Simulation summary

Al2BiLaO6 (R32), applied [1-100]–[0001] shear of +2.25% by PBEsol → minimum distance from Al to its nearest neighbors 1.889 Å, d_max from Al to its first coordination shell 1.927 Å
BeCl2 (Ibam), in the unit cell of BeBr2 by LDA → computed bandgap energy 6.08 eV
O4Os (C2/c) by r²SCAN+D3(BJ) → calculated density 5.585 g/cm^3, a 9.237 Å, cell length b 4.365 Å, cell parameter along the c axis 8.387 Å, β (conventional cell) 116.6 deg; vs experiment: density = 5 g/cm³ (298 K)
Ag7LiO4 (R-3m) by PBEsol → formation energy per atom -0.29 eV per atom
β-CuPd, ε_biax = -1% in the (001) plane by PBEsol → lowest optical-branch frequency at the BZ center (negative for an imaginary mode) 222.0 cm^-1
Se5TaV (C2/m) by PBE → formation energy per atom -0.33 eV per atom
AlCo (Imma) by MEAM (force field) → mean atomic volume 12.9 Å³ per atom
CSi4 (R3m) by GFN1-xTB (tight binding) → mean atomic volume 17.5 Å³ per atom